Calculated properties

Formula  Symmetry  Method  max. long-lived d moment (PM state) [Bohr magnetons]  Maximum equal-time d-shell moment [Bohr magnetons]  Ratio of the quasiparticle effective mass to the band mass
Co₄Pt₂Cu  R3̄m  PBEsol+DMFT  1.326  1.777  3.389